{"compound": "monoclinic V8WGe (vanadium tungsten germanide)", "space_group": "P2/m, no. 10", "method": "r2SCAN", "density [g/cm³]": 8.11, "energy above competing phases [meV/atom]": 53, "cohesive energy [eV/atom]": 5.05, "states at Fermi level [per eV per atom]": 1.09}
{"compound": "monoclinic TiP3N6", "space_group": "C2/c, no. 15", "method": "r2SCAN+rVV10", "density [g/cm³]": 3.57, "energy above competing phases [meV/atom]": 91, "cohesive energy [eV/atom]": 5.15}
{"compound": "α-molybdenum diboride", "method": "r2SCAN", "density [g/cm³]": 7.45, "energy above competing phases [meV/atom]": 178, "cohesive energy [eV/atom]": 6.28, "states at Fermi level [per eV per atom]": 0.49, "expt.": "density 7.78 g/cm³ (AlB2 type, X-ray density), cohesive energy 6.55 eV per atom (hexagonal, atomization energy from thermochemical data at 298 K)"}
{"compound": "monoclinic Cu2AuSe2 (copper gold selenide)", "space_group": "P21/c, no. 14", "method": "r2SCAN+rVV10", "density [g/cm³]": 8.55, "cohesive energy [eV/atom]": 3.52, "states at Fermi level [per eV per atom]": 0.60}
{"compound": "triclinic Ca2GaSnN3 (calcium gallium tin nitride)", "space_group": "P-1, no. 2", "method": "r2SCAN", "density [g/cm³]": 4.97, "energy above competing phases [meV/atom]": 46, "cohesive energy [eV/atom]": 4.25}
{"compound": "CaPbSb2O8", "space_group": "Imm2", "method": "r2SCAN", "density [g/cm³]": 6.61, "cohesive energy [eV/atom]": 4.40}
{"compound": "triclinic CrC3O6", "space_group": "P-1, no. 2", "method": "r2SCAN+U+rVV10", "density [g/cm³]": 2.90, "energy above competing phases [meV/atom]": 50, "states at Fermi level [per eV per atom]": 0.00}
{"compound": "orthorhombic BaAg3P (barium silver phosphide)", "space_group": "Cmcm, no. 63", "method": "r2SCAN", "density [g/cm³]": 6.73, "energy above competing phases [meV/atom]": 243, "cohesive energy [eV/atom]": 3.10, "states at Fermi level [per eV per atom]": 0.20}
{"compound": "tetragonal MnCrTa2N2 (manganese chromium tantalum nitride)", "space_group": "P4mm, no. 99", "method": "PBEsol", "density [g/cm³]": 12.77, "energy above competing phases [meV/atom]": 53, "states at Fermi level [per eV per atom]": 0.39}
{"compound": "trigonal thallous oxide", "space_group": "P-3m1, no. 164", "method": "r2SCAN+rVV10", "density [g/cm³]": 10.32, "energy above competing phases [meV/atom]": -82, "cohesive energy [eV/atom]": 3.20, "expt.": "Tl2O (R-3m): cohesive energy 2.69 eV per atom (heats of formation); Tl2O (rhombohedral, R-3m): density 10.36 g/cm³"}
{"compound": "Ba2NiAs2", "space_group": "P63/mmc", "method": "r2SCAN", "density [g/cm³]": 5.62, "energy above competing phases [meV/atom]": 216, "cohesive energy [eV/atom]": 3.75, "states at Fermi level [per eV per atom]": 0.50}
{"compound": "monoclinic Mg4Hf3V2N9 (magnesium hafnium vanadium nitride)", "space_group": "C2/m, no. 12", "method": "r2SCAN", "density [g/cm³]": 7.57, "energy above competing phases [meV/atom]": 68, "cohesive energy [eV/atom]": 5.83, "states at Fermi level [per eV per atom]": 0.05}
{"compound": "monoclinic CaAgTe2 (calcium silver telluride)", "space_group": "C2, no. 5", "method": "r2SCAN", "density [g/cm³]": 5.55, "cohesive energy [eV/atom]": 3.34}
{"compound": "monoclinic NiCo2SnO6 (nickel cobalt tin oxide)", "space_group": "Pc, no. 7", "method": "r2SCAN+U+rVV10", "density [g/cm³]": 6.63, "energy above competing phases [meV/atom]": 103}
{"compound": "rutile SnO2", "space_group": "P42/mnm", "system": "no spin", "method": "r2SCAN", "density [g/cm³]": 6.90, "cohesive energy [eV/atom]": 4.85, "expt.": "SnO2 (P42/mnm): cohesive energy 330 kcal/mol (atomization energy per formula unit); SnO2 (tetragonal, P42/mnm): density 6.85 g/cm³ (298 K)"}
{"compound": "tetragonal ordered Fe2AlGe0.5Si0.5", "space_group": "P4/mmm, no. 123", "method": "r2SCAN", "density [g/cm³]": 7.13, "energy above competing phases [meV/atom]": 124, "cohesive energy [eV/atom]": 4.40, "states at Fermi level [per eV per atom]": 0.66}
{"compound": "hexagonal CsCoBr3 (cesium cobalt bromide)", "space_group": "P63/mmc, no. 194", "method": "r2SCAN+rVV10", "density [g/cm³]": 4.75, "energy above competing phases [meV/atom]": -6}
{"compound": "trigonal MoSbS4", "space_group": "P3, no. 143", "method": "r2SCAN+rVV10", "density [g/cm³]": 4.54, "energy above competing phases [meV/atom]": 61, "cohesive energy [eV/atom]": 4.09, "states at Fermi level [per eV per atom]": 0.23}
{"compound": "tetragonal BaGdO (barium gadolinium oxide)", "space_group": "P4/nmm, no. 129", "method": "r2SCAN", "density [g/cm³]": 4.88, "cohesive energy [eV/atom]": 4.99, "states at Fermi level [per eV per atom]": 0.28}
{"compound": "orthorhombic Fe4CoB3 (iron cobalt boride)", "space_group": "Fmm2, no. 42", "method": "r2SCAN", "density [g/cm³]": 7.32, "energy above competing phases [meV/atom]": 53, "cohesive energy [eV/atom]": 5.45, "states at Fermi level [per eV per atom]": 0.54}
{"compound": "monoclinic Mg2WSe5 (magnesium tungsten selenide)", "space_group": "P2, no. 3", "method": "r2SCAN+rVV10", "density [g/cm³]": 5.09, "energy above competing phases [meV/atom]": 68, "cohesive energy [eV/atom]": 4.10}
{"compound": "tetragonal Ti-Mn-Rh compound TiMn2Rh", "space_group": "P4/mmm, no. 123", "method": "r2SCAN", "density [g/cm³]": 7.52, "energy above competing phases [meV/atom]": 78, "cohesive energy [eV/atom]": 4.52, "states at Fermi level [per eV per atom]": 0.51}
{"compound": "cubic NiB3 (nickel boride)", "space_group": "Pm-3, no. 200", "method": "r2SCAN", "density [g/cm³]": 4.90, "energy above competing phases [meV/atom]": 27, "cohesive energy [eV/atom]": 5.90, "states at Fermi level [per eV per atom]": 0.40}
{"compound": "monoclinic Ca3La2N4 (calcium lanthanum nitride)", "space_group": "Cm, no. 8", "method": "r2SCAN", "density [g/cm³]": 4.34, "energy above competing phases [meV/atom]": 56, "cohesive energy [eV/atom]": 4.85}
{"compound": "YRh2Si2", "space_group": "P4/nmm", "system": "no spin", "method": "r2SCAN", "density [g/cm³]": 7.10, "cohesive energy [eV/atom]": 5.99, "states at Fermi level [per eV per atom]": 0.529}
{"compound": "rhombohedral Ni2Sn3O8 (nickel tin oxide)", "space_group": "R-3m, no. 166", "method": "r2SCAN+U", "density [g/cm³]": 6.08, "energy above competing phases [meV/atom]": 201}
{"compound": "triclinic Ti16OsCu5Te2 (titanium osmium copper telluride)", "space_group": "P1, no. 1", "method": "HSE06+D3", "density [g/cm³]": 7.01, "energy above competing phases [meV/atom]": 51}
{"compound": "monoclinic Hf6Zr2C (hafnium zirconium carbide)", "space_group": "P21/m, no. 11", "method": "r2SCAN", "density [g/cm³]": 11.33, "energy above competing phases [meV/atom]": 27, "cohesive energy [eV/atom]": 6.59, "states at Fermi level [per eV per atom]": 0.58}
{"compound": "VMn2GeC", "space_group": "Cmcm", "method": "r2SCAN", "density [g/cm³]": 6.92, "cohesive energy [eV/atom]": 4.75, "states at Fermi level [per eV per atom]": 0.345}
{"compound": "cubic Fe12ThO20 (iron thorium oxide)", "space_group": "F23, no. 196", "method": "r2SCAN+U", "density [g/cm³]": 4.19, "energy above competing phases [meV/atom]": 216}
{"compound": "monoclinic CuAuSe (copper gold selenide)", "space_group": "P21/m, no. 11", "method": "r2SCAN+rVV10", "density [g/cm³]": 10.06, "energy above competing phases [meV/atom]": 33, "cohesive energy [eV/atom]": 3.64, "states at Fermi level [per eV per atom]": 0.35}
{"compound": "tetragonal LaYFe2Si2 (lanthanum yttrium iron silicide)", "space_group": "P4/nmm, no. 129", "method": "r2SCAN", "density [g/cm³]": 5.64, "energy above competing phases [meV/atom]": 70, "cohesive energy [eV/atom]": 4.96, "states at Fermi level [per eV per atom]": 0.79}